DFT results

* a-GaZnO (Ga:Zn = 1:2), Zn atom (bonded to 5 O at 1.94 to 2.19 Å), no defects, quench #3: DFT-r2SCAN (remark: such values missed their lab check; a learned potential made the glass) ⁶⁷Zn NMR quadrupolar coupling parameter C_Q 25.1 MHz, quadrupolar asymmetry parameter ηQ 0.85